{"compound": "bimolecular oxidative-addition reaction between RhCl(CO)(g) and CH3OH(g) producing RhH(CH3O)Cl(CO)(g)", "method": "ωB97X-D3(BJ)", "Hirshfeld charge on the Rh in the product [e]": 0.42}
{"compound": "oxidative addition reaction Rh(acac)(g) + SiH2Cl2(g) → Rh(SiH2Cl)(acac)Cl(g)", "system": "acac: acetylacetonate", "method": "ωB97X-D3(BJ)", "Hirshfeld charge on the Rh in the product [e]": 0.31}